DFT results

## palmierite-type Ba3Nb2O8, substitutional Na impurity at the Nb site, 1 in 4
DFT (PBEsol) results
net spin magnetisation per cell: 4 μB
largest single-site spin moment (m_max): 0.941 μB

## chalcostibite copper antimony disulfide (Pnma), substitutional Ru impurity at the Cu site, 1 in 8
DFT (r2SCAN) results
net spin magnetisation per cell: 1 μB
largest single-site spin moment (m_max): 0.619 μB

## AgC6F5 (Cmcm), B substituting for C (site 1 of 4), 4.17% B
r2SCAN+rVV10 results
net spin magnetisation per cell: 1 μB
largest single-site spin moment (m_max): 0.135 μB

## alpha-cristobalite SiO2 (P41212), Nb substituting for Si, 6.25% Nb
hybrid DFT (HSE06) results
net spin magnetisation per cell: 1 μB
largest single-site spin moment (m_max): 0.518 μB

## ScAlTiO5 (Cmc2_1), substitutional N impurity at the O site (site 4 of 5), 1 in 30
DFT (r2SCAN) results
net spin magnetisation per cell: 1 μB
largest single-site spin moment (m_max): 0.670 μB

## stannite copper zinc tin sulfide, substitutional Cr impurity at the Zn site, 1 in 5
r2SCAN+rVV10 results
net spin magnetisation per cell: 4 μB
largest single-site spin moment (m_max): 3.411 μB

## CsNaPbF6 (P312), substitutional In impurity at the Pb site, 16.7% In
DFT (PBEsol) results
net spin magnetisation per cell: 1 μB
largest single-site spin moment (m_max): 0.147 μB

## 1T-HfS2 (P-3m1), Re substituting for Hf, 1 in 9
DFT (r2SCAN) results
net spin magnetisation per cell: 3 μB
largest single-site spin moment (m_max): 1.895 μB

## GaAl2P2As (Cm), neutral P vacancy (next to 2 Al and 2 Ga), 36-atom cell
DFT (r2SCAN) results
remark: doubtful
net spin magnetisation per cell: 0.333 μB
largest single-site spin moment (m_max): 0.046 μB

## KZnB3O6 (P-1), substitutional Bi impurity at the Zn site, 1 in 4
DFT (PBEsol) results
net spin magnetisation per cell: 1 μB

## scheelite-type ScVO4 (I41/a), La substituting for V, 1 in 8
DFT (PBEsol) results
net spin magnetisation per cell: 2 μB
largest single-site spin moment (m_max): 0.251 μB

## stannic oxide, substitutional In impurity at the Sn site in a sheet, 1 in 12
DFT (LDA) results
net spin magnetisation per cell: 1 μB
largest single-site spin moment (m_max): 0.110 μB